DFT results

- H impurity at the hcp Ru (11-21)[1-100] symmetric tilt GB, interstitial, 4.77 solute atoms per nm²: LAK + Landauer transport (remark: the same calculation in r2SCAN missed its lab check on pure metals' clean boundaries; the solute hardly binds there; the solute's site lies off the boundary plane) solute contribution to the specific grain boundary resistance 0.049 fΩ m², resistance–area product (RA) 0.447 fΩ m², mean electron reflectance 41.3 %, Landauer conductance per unit cross-sectional area 0.9235 ×10¹⁵ S/m²
- amorphous InGaZnO4 of low density (4.75 g/cm³), Zn atom (bonded to 4 O; 3.34 Å from the defect) at an O vacancy (charge +2; the missing O was bonded to 1 In, 1 Ga and 1 Zn; nearest metals Zn at 2.0 Å, In at 2.3 Å, Ga at 2.9 Å, Zn at 3.2 Å and Ga at 3.3 Å): r2SCAN (remark: such values missed their lab check; a learned potential made the glass) nuclear quadrupole coupling constant C_Q of ⁶⁷Zn 23.5 MHz, EFG asymmetry parameter η 0.64
- amorphous SiO₂ surface bearing 4.1 OH groups per nm², reaction MoOF4 → MoOF3* + F* (opening one of the surface's Si-O bonds), 1.45 nm² cell, gas at 10 Pa: transition-state theory on rev-vdW-DF2//r2SCAN+rVV10 (remark: this method missed its lab check on sticking probabilities; one patch of a glass that a learned potential made; the product can fall back, so it assumes a further step that takes 1 s; the slab has a lower form; with estimated vibrations) lg(r_net / s⁻¹) per site, competing pathways excluded, T = 150 °C -0.4, lg(r_net / s⁻¹) per site, competing pathways excluded, T = 250 °C -2.4, lg(r_net / s⁻¹) per site, competing pathways excluded, T = 350 °C -4.3, lg(r_net / s⁻¹) per site, competing pathways excluded, T = 450 °C -5.6
- hydroxylated m-HfO₂(-111) with terminal and bridging OH coverages of 2.3 and 2.3 nm⁻², Cl atom (bonded to Si; accepting an H bond from O) of intact adsorbed Si(nPr)Cl3, coverage 0.76 per nm²: r2SCAN on r2SCAN+rVV10 geometries (remark: at best metastable, as a reacted form is lower) ground-state Bader charge of Cl -0.76 e, Q_Bader of Cl (final state, incl. core-hole charge) 0.01 e, number of electrons gained by the adsorbate on core-hole formation from Bader analysis, which overestimates the charge transfer 0.13